Computed values

compound & symmetry & functional & density of states within about 0.4 eV of the Fermi energy [states/eV per atom] \\
\hline
lutetium cobalt ruthenium boride (Lu$_{2}$Co$_{3}$Ru$_{3}$B$_{4}$) & Cmmm, no. 65 & r²SCAN & 0.441 \\